First-principles data

Within SOGGA, orthorhombic LaReSi2 (Cmcm) is found to have a theoretical band gap Eg of 0.00 eV.